Simulation summary

When Al substituting for Si in V3Mo3Si2 [R32] (1 in 8) is calculated with HSE06 hybrid DFT, the substitution energy is 1.1 eV. We ran r2SCAN meta-GGA on In substituting for Pd (next to 6 Pd, 1 Pt and 5 Sb) in PtPd3Sb [C2/m] (1 in 18) and found that its substitution energy is 0.2 eV. When Re substituting for Si in C54 TiSi2 [Fddd] (1 in 24) is calculated with r²SCAN+SOC (remark: doubtful: it includes the strain energy of another functional's geometry), the substitution energy is 1.6 eV. When P substituting for S (site 1 of 3) in LiBa2AlS4 [P21/m] (1 in 16) is calculated with DFT (PBEsol), the substitution energy is 2.9 eV. We ran r2SCAN meta-GGA on the point defect Au_Co in B2 FeCo [Pm-3m] (1 of 16 replaced) (remark: doubtful: it includes the strain energy of another functional's geometry) and found that its substitution energy is 1.6 eV. We ran DFT-LDA on the point defect Ca_La in La3TiBi5 intermetallic [P63/mcm] (1 of 12 replaced) (remark: doubtful: it includes the strain energy of another functional's geometry) and found that its substitution energy is 0.4 eV. We ran r2SCAN meta-GGA on the point defect P_Te in Zn2CdS2Te [Imm2] (1 of 5 replaced) and found that its substitution energy is 1.0 eV. When the point defect Pt_Ni in PdNi2Se2 (palladium nickel selenide) [C2/m] (1 of 16 replaced) is calculated with PET-OMat-S (machine-learned potential), the substitution energy is 0.5 eV. When Bi substituting for Se (site 3 of 6) in In5Ga3Te2Se6 [P1] (1 in 12) is calculated with rVV10, the substitution energy is 1.8 eV. When the point defect Pd_Zn in chalcopyrite zinc tin diarsenide [I-42d] (1 of 8 replaced) is calculated with PET-OMAD-S+D3(BJ) (machine-learned potential), the substitution energy is 0.8 eV. When Bi substituting for Ti in Ti2GaN [P63/mmc] (1 in 16) is calculated with DFT (PBEsol), the substitution energy is 5.4 eV. When Al substituting for In in HfPd2In [P4/mmm] (under +1.6% of biaxial strain in the (001) plane (on the ordered crystal's own axes), 1 in 8) is calculated with MACE-MPA-0 (machine-learned potential), the substitution energy is -0.1 eV.